Calculated properties

Compound & Symmetry & Case & Functional & Remark & Result \\
\hline
TaC & Fm-3m & Ca on Ta's site & PBEsol on r²SCAN geometries & not checked against measurements & dissolution energy of Ca with elemental bulk Ca and Ta as reference states 1.87 eV \\
gaseous Sr(diglyme)(C2H12B2N)2 (C2H12B2N has SMILES [BH3-][N+]([BH3-])(C)C) & - & from the crystal with space group Pnma, 4 formula units per primitive cell, hypothetical packing copied from the Ca analogue & rev-vdW-DF2 & - & net dipole moment 6.74 D; average length of the Sr–O bonds 2.642 angstrom; average length of the Sr–B bonds 2.949 angstrom \\
CsCl-type RuAl Σ3 (111)[1-10] symmetric tilt boundary with Mg replacing Ru & - & segregant areal density 1.62 nm^-2 & r²SCAN + Landauer transport & this method missed its lab check on pure metals' clean boundaries; may not be converged & added area-specific resistance vs. the undoped boundary 0.13 fΩ m²; resistance–area product (RA) 1.63 fΩ m²; electron reflection coefficient R (mean) 69.4 %; Landauer conductance per unit area 0.4248 ×10¹⁵ S/m² \\
a-In–Ga–Zn–O with cation ratio In:Ga:Zn = 1:3:2 & - & Zn atom (bonded to 3 O; to 4 O without the defect; 3.22 Å from the defect) at interstitial H (charge -1; as a hydroxyl; nearest metals Ga at 2.5 Å, Zn at 2.5 Å, Zn at 2.6 Å, Ga at 2.7 Å and In at 2.9 Å) & r2SCAN & such values missed their lab check; a learned potential made the glass; metals trap two of the electrons, and in HSE06 such forms are almost never as stable as charge +1; includes a lasting rearrangement of the glass & nuclear quadrupole coupling constant C_Q of ⁶⁷Zn 27.2 MHz; η_Q 0.45 \\
the reaction N2O* → N2* + O* on Rh(111) precovered with 2.5 Me-amd per nm² & - & 1.57 nm² cell, Me-amd: N,N'-dimethylacetamidinate & rev-vdW-DF2 & this method missed its lab check on clean surfaces' barriers; the clean surface's cell may differ in width & transition-state energy relative to that on the clean surface, both referenced to the gas phase -0.46 eV \\
rutile GeO₂ & - & N-N pair (N_O–N_O), charge 0, spin 1, about C2h symmetry, nucleus: O with 3 Ge at 1.88 to 1.91 Å, 2.68 Å from the atom with the most spin, mean of 4 alike & r²SCAN on HSE06 geometries & in a test radical the isotropic part was over 25% off the all-electron value & isotropic part of the ¹⁷O hyperfine tensor -4.58 MHz; uniaxial hyperfine constant b of the oxygen-17 nucleus (A∥ = a + 2b) -2.85 MHz \\
surface-bound CH₃NH on aluminum-terminated NiAl(100) & - & - & RPBE//rev-vdW-DF2 & the same calculation in rev-vdW-DF2 missed its lab check & energy of formation from CH₄(g), NH₃(g) and H₂(g) -0.10 eV \\
diffusion of the pair of substitutional Ta and a vacancy on Al sites along the coincidence interface of Al3Sc(111) with O-terminated α-quartz SiO2(0001) & - & 3:4 heterointerface supercell, azimuthal angle 30°, misfit strain of 1.7% and 1.7% accommodated in SiO₂ & PBEsol & the same calculation in r2SCAN missed its lab check; an idealized interface; a lower structure may exist & E_m along [10-1] 3.18 eV; E_m along [-12-1] 3.18 eV; migration barrier along the easiest direction, referenced to bulk 1.68 eV; migration barrier in the easiest direction minus the bulk's, plus the segregation energy -0.41 eV \\
gaseous GeCl3(NiPr2) & - & name: trichloro(diisopropylamino)germane & binary-encounter-Bethe (BEB) theory on Hartree-Fock orbitals with an ωB97M-V threshold & this method missed its lab check & maximum total EI cross section 28.8 Å² \\
(2×1)-reconstructed Ge(100) surface with each dimer atom capped by a single H & - & etch step (*Ge)2(*GeH)Ge• + CH2F2(g) → (*Ge)2(*GeH)GeF + CH2F(g) (the dangling bond taking F from CH2F2), 1.28 nm² surface cell & HSE06-D3(BJ)//r²SCAN+rVV10 & its k-points omit Γ, so the gap may be too wide & lowest unoccupied energy level of the slab relative to vacuum after the reaction step and removal of any gaseous product -3.66 eV \\
Si₀.₅Ge₀.₅(100)-2×1 with 1 ML of Cl (one on every dimer atom) & - & F atom (bonded to Si of the surface) of reacted NF3 (split into FN (on Ge and Si), F (on Si) and F (on Ge)), adsorbed at an areal density of 0.82/nm² & PBEsol ΔSCF on r²SCAN+rVV10 geometries & one random arrangement of the alloy; other products may be lower & binding energy E_b of the fluorine 1s level with respect to the vacuum level of the surface without adsorbates (calibrated to one measured line) 691.38 eV \\
sapphire (Al₂O₃) & - & C-Zn pair (C_O–Zn_Al), charge 0, spin 1/2, about C1 symmetry, nucleus: Al with 5 O at 1.85 to 1.99 Å and 1 C at 2.04 Å, 2.04 Å from the atom with the most spin & HSE06 & this charge is never the stable one; the isotropic part lacks core polarization & principal ²⁷Al hyperfine coupling of smallest magnitude 40.9 MHz; intermediate-magnitude principal value of the ²⁷Al hyperfine tensor 41.6 MHz; ²⁷Al principal hyperfine constant A_ii (largest in magnitude) 62.6 MHz \\